Calculated properties

- amorphous 10:1:1 indium-gallium-zinc oxide, 60 In atoms, quenched structure 7, no defects: r²SCAN (remark: such values missed their lab check, which had only other elements; a learned potential made the glass) average magnitude of the ¹¹⁵In quadrupole coupling constant C_Q over all In atoms 213 MHz, ¹¹⁵In QCC C_Q (mean magnitude over the 31 atoms with an oxygen coordination number of 5) 217 MHz, ¹¹⁵In QCC C_Q (mean magnitude over the 29 atoms with an oxygen coordination number of 6) 209 MHz
- amorphous InGaO_x (In/Ga = 1/2), 24 In atoms, quenched structure 3, no defects: r²SCAN (remark: such values missed their lab check, which had only other elements; a learned potential made the glass) average magnitude of the ¹¹⁵In quadrupole coupling constant C_Q over all In atoms 225 MHz, ¹¹⁵In QCC C_Q (mean magnitude over the 9 atoms with an oxygen coordination number of 5) 224 MHz, ¹¹⁵In QCC C_Q (mean magnitude over the 14 atoms with an oxygen coordination number of 6) 233 MHz
- amorphous InGaO_x (In/Ga = 1/5), 12 In atoms, quenched structure 7, no defects: HSE06 on r²SCAN geometries (remark: such values missed their lab check, which had only other elements; a learned potential made the glass) average magnitude of the ¹¹⁵In quadrupole coupling constant C_Q over all In atoms 220 MHz, ¹¹⁵In QCC C_Q (mean magnitude over the 4 atoms with an oxygen coordination number of 5) 209 MHz, ¹¹⁵In QCC C_Q (mean magnitude over the 6 atoms with an oxygen coordination number of 6) 189 MHz
- amorphous InZnO_x (In/Zn = 1/5), 12 In atoms, quenched structure 3, no defects: r²SCAN (remark: such values missed their lab check, which had only other elements; a learned potential made the glass) average magnitude of the ¹¹⁵In quadrupole coupling constant C_Q over all In atoms 187 MHz, ¹¹⁵In QCC C_Q (mean magnitude over the 6 atoms with an oxygen coordination number of 5) 206 MHz, ¹¹⁵In QCC C_Q (mean magnitude over the 6 atoms with an oxygen coordination number of 6) 167 MHz